Compound; Symmetry; Case; Method; Remark; Result
reaction Ru(chd)* → Ru(cyclo[CH2CHCHCHCHCH])* + H* on Ru(10-15) precovered with 13.3 O per nm²; -; 1.35 nm² cell, chd: 1,3-cyclohexadiene; harmonic transition-state theory on r²SCAN+rVV10//rev-vdW-DF2; "the same calculation in rev-vdW-DF2 missed its lab check on clean surfaces' barriers; the layer rearranges into a higher form than its reference, and a lower one may exist; the barrier may be too high, as the path starts above the reactants' lowest state; the search may have missed a lower arrangement of the layer; the barrier may be too low, as DFT didn't follow the whole path"; "log10 k_fwd (s⁻¹) at 200 °C 6.2; log10 k_fwd (s⁻¹) at 300 °C 7.5; log10 k_fwd (s⁻¹) at 400 °C 8.4; log10 of the reverse rate constant in s⁻¹ at 300 °C, per site at unit coverages 11.5"
MgO; Fm-3m; N on O's site, charge +1, 2 unpaired electrons; HSE06 (partly with r²SCAN force constants) + T-matrix; "not checked against measurements; the defect's scattering is probably a little low; a charged defect's resonance can depend on the cell's size; leaves out scattering by the defect's spin or reorientation"; lowest frequency of resonant phonon scattering, identified from phase shifts, sharp or broad 10 THz